compound & symmetry & case & theory & result \\
\hline
Sr2ZnO3(001) & C2/c, monoclinic & 11.8-Å-thick slab & PET-OMat-S (machine-learned potential) & surface energy γ 0.88 J m⁻² \\
Au2SnBi2(010) & P21/m, monoclinic & 4.3-Å-thick slab & r²SCAN & surface energy γ 0.30 J m⁻² \\
Cs2PoI6 & Fm-3m, cubic & Bi_Po, substitution level 1/4 & r²SCAN & net μ_spin per cell 0.997 μB; maximum site-projected spin moment 0.072 μB \\
YNiZn3(010) & P21/m, monoclinic & 6.0-Å-thick slab & r²SCAN & surface energy γ 1.30 J m⁻² \\